Simulation summary

GaBi₁₂O₂₀ (No. 197) by r2SCAN+rVV10 → shear modulus G 34 GPa, E-modulus 89 GPa
CdCu₂SiTe₃S (No. 8), (111) surface plane by r2SCAN+rVV10 → E_surf 0.52 J/m2